Simulation summary

With AM05, we obtain for As replacing Se (As(Se)) in tetragonal MgAl₂Se₄ (P4̄2m) (1 in 16) a net spin magnetic moment per cell of 0.999 μ_B and a largest on-site spin moment of 0.333 μ_B.
With SOGGA11, we obtain for Y replacing Np (Y(Np)) in cubic NpIn₃ (Pm3̄m) (1 in 8) (remark: doubtful: the moment doesn't fit the electron count, so bands are partly filled on this k-mesh) a net spin magnetic moment per cell of 4.79 μ_B and a largest on-site spin moment of 3.978 μ_B.
With DFT (PBEsol), we obtain for Ge replacing Al (Ge(Al)) (next to 4 P) in orthorhombic Al₄P₃As (Pmm2) (1 in 16) (remark: doubtful: the moment doesn't fit the electron count, so bands are partly filled on this k-mesh) a net spin magnetic moment per cell of 0.701 μ_B and a largest on-site spin moment of 0.085 μ_B.
With HLE17, we obtain for O substituting for F (1-fold site) in PdF4 (Fdd2) (12.5% O) a net spin magnetic moment per cell of 1.002 μ_B and a largest on-site spin moment of 0.946 μ_B.
Calculations on Rh replacing Al (Rh(Al)) in tetragonal silver aluminum ditelluride (I4̄2d) (1 in 8) with N12 yield a net spin magnetic moment per cell of 2.001 μ_B and a largest on-site spin moment of 0.829 μ_B.
Calculations on P replacing O (P(O)) (site 4 of 10) in orthorhombic BaTa₆O₁₆ (Amm2) (1 in 32) with r2SCAN meta-GGA yield a net spin magnetic moment per cell of 1 μ_B and a largest on-site spin moment of 0.484 μ_B.
Calculations on a neutral Al interstitial in CsH4AlO2F4 (C2/c) (24-atom cell) with r2SCAN+D3(BJ)-ATM yield a net spin magnetic moment per cell of 1 μ_B.
Calculations on a neutral In vacancy defect (Vac(In)) (site 1 of 2) in trigonal In₂Ga₅AlP₈ (P3m1) (48-atom cell) with r2SCAN+D3(BJ)-ATM (remark: doubtful) yield a net spin magnetic moment per cell of 0.374 μ_B and a largest on-site spin moment of 0.048 μ_B.